Calculated properties

We ran G0W0@r2SCAN + r2SCAN relaxation energies on the Pd_Al defect in YAl₃N₄ [Cm, no. 8] (chemically ordered alloy, 2a site, 4 N neighbors, mean bond length 1.95 Å) (remark: less sure for a partly filled d or f shell; an unsure finite-size correction; the host's gap may be too narrow; not converged with the cell's size; not checked against measurements) and found that its (3+/2+) defect level above the top of the valence band is 0.51 eV.

When the K_Ga defect in ordered Ga₀.₇₅Al₀.₂₅P [P-43m, no. 215] (atomically ordered alloy) is calculated with r2SCAN with HSE06 band edges, the (+/0) defect level above the top of the valence band is 0.33 eV, the (+/0) defect level below the bottom of the conduction band is 1.95 eV, the (0/-) defect level above the top of the valence band is 0.86 eV, the (0/-) defect level below the bottom of the conduction band is 1.43 eV, the (-/2-) defect level above the top of the valence band is 1.29 eV and the (-/2-) defect level below the bottom of the conduction band is 1.00 eV.

When Se on O's site in rhombohedral YOF [R-3m] is calculated with HSE06 (remark: an unsure finite-size correction; the host's gap may be too narrow), the (6+/4+) defect level above the top of the valence band is 1.65 eV and the (6+/4+) defect level below the bottom of the conduction band is 4.99 eV.

When the Taᵢ defect in paraguanajuatite (bismuth selenide) is calculated with DD-RSH-CAM (remark: a lower state may be missing; spin-orbit coupling matters here, and is left out; less sure for a partly filled d or f shell; an unsure finite-size correction; a charge may not be stable; this method missed its lab check), the (5+/4+) defect level above the top of the valence band is 0.38 eV and the (5+/4+) defect level below the bottom of the conduction band is 0.36 eV.

We ran dielectric-dependent range-separated hybrid r2SCAN on atomic nickel adsorbed on a freestanding buckled honeycomb monolayer of antimony (remark: such values missed their lab check) and found that its (0/-) defect level above the top of the valence band is 2.35 eV, its (0/-) defect level below the bottom of the conduction band is 0.17 eV and its CTL (0/-1) w.r.t. vacuum is -3.28 eV.

When the Nb_Al defect in YAG (YAG) (lattice site of multiplicity 16 and Wyckoff letter a, bonded to 6 O, bond lengths averaging 1.92 Å) is calculated with r2SCAN with HSE06 band edges (remark: less sure for a partly filled d or f shell; a charge may not be stable; the carriers may be the host's own; the host's gap may be too narrow), the (-/2-) defect level above the top of the valence band is 6.17 eV and the (-/2-) defect level below the bottom of the conduction band is 0.08 eV.

We ran r2SCAN with HSE06 band edges + a hydrogenic model with r2SCAN's band mass on the Bᵢ defect in ordered Mg₀.₅Zn₀.₅O [Pmc2₁, no. 26] (atomically ordered alloy) (remark: a lower state may be missing; the host's gap may be too narrow) and found that its (+/0) defect level above the top of the valence band is 3.78 eV and its (+/0) defect level below the bottom of the conduction band is 0.08 eV.

We ran r²SCAN on Si on Al's site next to a vacancy of Al in zinc-blende AlAs [F-43m] (in its lowest form at each charge) (remark: not checked against measurements) and found that its (-/2-) defect level above the top of the valence band is 0.93 eV, its dε(-1/-2)/dP, referenced to the VBM is -3 meV/GPa and its d[EC − ε(-1/-2)]/dP is -17 meV/GPa.

When substitutional phosphorus on the nitrogen sublattice of an unsupported β-ZrNCl monolayer is calculated with r2SCAN+rVV10 + SOC (remark: such values missed their lab check), the (2+/0) defect level above the top of the valence band is 0.86 eV, the (2+/0) defect level below the bottom of the conduction band is 1.33 eV and the CTL (+2/0) w.r.t. vacuum is -6.08 eV.

When an adsorbed titanium atom on freestanding single-layer WSe₂ (2H phase) under a biaxial tensile strain of 4% is calculated with dielectric-dependent range-separated hybrid r2SCAN (remark: depends on the cell's size; the same atoms are lower as another defect; such values missed their lab check), the (0/-) defect level above the top of the valence band is 1.96 eV, the (0/-) defect level below the bottom of the conduction band is -0.01 eV and the CTL (0/-1) w.r.t. vacuum is -3.89 eV.

We ran DD-RSH-CAM on Re on Hf's site in HfZrO4 [P21] (an ordered alloy) (remark: spin-orbit coupling matters here, and is left out; less sure for a partly filled d or f shell; a charge may not be stable) and found that its (3+/2+) defect level above the top of the valence band is 2.09 eV, its (3+/2+) defect level below the bottom of the conduction band is 4.63 eV, its (2+/+) defect level above the top of the valence band is 2.32 eV and its (2+/+) defect level below the bottom of the conduction band is 4.40 eV.

When a Hᵢ-Sc_Ga pair in wurtzite gallium nitride (global-minimum configuration found for each charge state) is calculated with r²SCAN (remark: not checked against measurements), the (+/-) defect level above the top of the valence band is 2.16 eV, the dε(+1/-1)/dP, referenced to the VBM is 0 meV/GPa and the d[EC − ε(+1/-1)]/dP is 35 meV/GPa.

We ran HSE06 on a Ti_Hf-P_Si pair in hafnon (hafnium silicate) (global-minimum configuration found for each charge state) (remark: not checked against measurements) and found that its (+/0) defect level above the top of the valence band is 3.36 eV, its dε(+1/0)/dP, referenced to the VBM is 32 meV/GPa and its d[EC − ε(+1/0)]/dP is -7 meV/GPa.

We ran DD-r2SCAN on the Tc_Si defect in beta-silicon nitride (spin state with total moment 1 μB for defect charge -2 and 0 μB for defect charge -3, metastable form of the defect at charge -3) (remark: one charge is never the lowest (negative U); a lower electronic state was found) and found that its (2-/3-) defect level above the top of the valence band is 6.41 eV and its (2-/3-) defect level below the bottom of the conduction band is 0.55 eV.

When the Wᵢ defect in rhombohedral lanthanum aluminate is calculated with G0W0@r2SCAN + r2SCAN relaxation energies (remark: a lower state may be missing; spin-orbit coupling matters here, and is left out; less sure for a partly filled d or f shell; r2SCAN misplaces the host's 4f levels; an unsure finite-size correction; the host's gap may be too narrow; the guest may have taken a host atom's site; not converged with the cell's size; not checked against measurements), the (6+/5+) defect level above the top of the valence band is 2.25 eV.

We ran r²SCAN on Zn interstitial in a-SiBCN with 8% H (mean of per-cell minimum-energy sites) (remark: not checked against measurements; the glass is a bond-switching model; the guest binds to a flaw of the glass in some cells; charge or spin leaves the guest in some cells; a charge between them is left out, as it didn't stay on the guest) and found that its (2+/0) defect level above the top of the valence band is 0.17 eV.

We ran DD-r2SCAN on Ga on Zr's site next to a vacancy of O in monoclinic ZrO2 [P21/c] (in its lowest form at each charge) (remark: its two charges lie on unlike sites or axes; not checked against measurements) and found that its (+/-) defect level above the top of the valence band is 4.20 eV, its dε(+1/-1)/dP, referenced to the VBM is 12 meV/GPa and its d[EC − ε(+1/-1)]/dP is -10 meV/GPa.

When a V_C-Ge_Si pair in 4H-silicon carbide [P6₃mc, no. 186] (hk configuration, Si(h) and C(k) sites, total magnetic moment 1 μ_B for q = -1 and 0 μ_B for q = -2) is calculated with HISS (remark: this method missed its lab check), the (-/2-) defect level above the top of the valence band is 3.12 eV and the (-/2-) defect level below the bottom of the conduction band is 0.56 eV.

When the Cu_Pb defect in B1 lead selenide is calculated with DD-RSH-CAM + a hydrogenic model with r2SCAN's band mass (remark: spin-orbit coupling matters here, and is left out; less sure for a partly filled d or f shell; this method missed its lab check), the (0/-) defect level above the top of the valence band is 0.00 eV and the (0/-) defect level below the bottom of the conduction band is 0.54 eV.

When Tl interstitial in a-Al₂O₃ (mean of per-cell minimum-energy sites) is calculated with PBEsol on r2SCAN geometries (remark: not checked against measurements; a learned potential made the glass), the (3+/+) defect level above the top of the valence band is 0.02 eV.

When Pd adatom on a freestanding 1T-phase SnSe₂ monolayer is calculated with HSE06 (remark: depends on the cell's size; the adatom has sunk in, nearly as a split interstitial; the defect holds the carrier little better than the perfect sheet does; such values missed their lab check), the (2+/+) defect level above the top of the valence band is -0.40 eV, the (2+/+) defect level below the bottom of the conduction band is 1.92 eV and the CTL (+2/+1) w.r.t. vacuum is -6.98 eV.

When the Ta_Zr defect in ZrSiO₄ (zirconium silicate) [I4₁/amd, no. 141] is calculated with DD-RSH-CAM (remark: spin-orbit coupling matters here, and is left out; less sure for a partly filled d or f shell; the carriers may be the host's own; a charge may not be stable; this method missed its lab check), the (0/-) defect level above the top of the valence band is 7.17 eV and the (0/-) defect level below the bottom of the conduction band is 0.83 eV.

We ran HSE06 on the Ti_Al defect in magnesium aluminate spinel (remark: less sure for a partly filled d or f shell; the host's gap may be too narrow; this method missed its lab check) and found that its (+/0) defect level above the top of the valence band is 3.97 eV, its (+/0) defect level below the bottom of the conduction band is 3.21 eV, its (0/-) defect level above the top of the valence band is 6.19 eV and its (0/-) defect level below the bottom of the conduction band is 0.99 eV.

We ran HSE06 on Mn on Y's site in bixbyite Y2O3 (on the Y site with 6 O neighbours at a mean 2.28 Å, net spin 3 μB at charge +1 and 4 μB at charge 0) and found that its (+/0) defect level above the top of the valence band is 1.92 eV and its (+/0) defect level below the bottom of the conduction band is 3.74 eV.

We ran HISS on Sb on N's site in wurtzite AlN [P63mc] (net spin 1 μB at charge +5 and 0 μB at charge +4, in a metastable form at charge +4) (remark: one charge is never the lowest (negative U); the spin is unsure; an unsure charge correction; this method missed its lab check) and found that its (5+/4+) defect level above the top of the valence band is 1.19 eV and its (5+/4+) defect level below the bottom of the conduction band is 5.43 eV.

When Al on Si's site next to In on Si's site in diamond cubic Si [Fd-3m] (net spin 0 μB at charge 0 and 1 μB at charge -1) is calculated with HSE06, the (0/-) defect level above the top of the valence band is 0.64 eV and the (0/-) defect level below the bottom of the conduction band is 0.50 eV.

When the Sb_Mg defect in ordered Mg₀.₇₅Cd₀.₂₅Te [P-43m, no. 215] (atomically ordered alloy) is calculated with G0W0@r2SCAN + r2SCAN+rVV10 relaxation energies (remark: spin-orbit coupling matters here, and is left out; a charge may not be stable; the host's gap may be too narrow; not converged with the cell's size; not checked against measurements), the (2+/+) defect level above the top of the valence band is 0.48 eV.

When a Sn_Si-S_O pair in quartz (silica) [P3₂21, no. 154] (spin-polarized, total moment 1 μB at charge state +1 and 0 μB at charge state 0) is calculated with HISS (remark: this method missed its lab check), the (+/0) defect level above the top of the valence band is 1.98 eV and the (+/0) defect level below the bottom of the conduction band is 7.00 eV.

When the Os_Sn defect in rutile tin dioxide (spin state with total moment 0 μB for defect charge +2 and 1 μB for defect charge +1, metastable form of the defect at charge +1) is calculated with HSE06 (remark: a lower electronic state was found), the (2+/+) defect level above the top of the valence band is 1.16 eV and the (2+/+) defect level below the bottom of the conduction band is 1.70 eV.

We ran r²SCAN on a Ti_Hf-S_O pair in monoclinic hafnium oxide (global-minimum configuration found for each charge state) (remark: its two charges lie on unlike sites or axes; not checked against measurements) and found that its (-/2-) defect level above the top of the valence band is 4.34 eV, its dε(-1/-2)/dP, referenced to the VBM is -6 meV/GPa and its d[EC − ε(-1/-2)]/dP is 12 meV/GPa.

We ran DD-RSH-CAM on the P_S defect in ordered ZnSe₀.₂₅S₀.₇₅ [P-43m, no. 215] (atomically ordered alloy) (remark: a charge may not be stable; this method missed its lab check) and found that its (3+/2+) defect level above the top of the valence band is 0.12 eV and its (3+/2+) defect level below the bottom of the conduction band is 3.59 eV.

We ran HSE06 (relaxed in HSE06) on a-In-Zn-O (In:Zn = 1:5) containing an O_i defect (site adopting a peroxide structure at charge 0, where one O sits 2.16 and 2.21 Å from two In and the other 1.97 and 2.00 Å from two Zn) (remark: a learned potential made the glass; not checked against measurements, and a related check on crystals missed; one site in one model; includes a lasting rearrangement of the glass) and found that its (0/2-) defect level above the top of the valence band is 1.09 eV.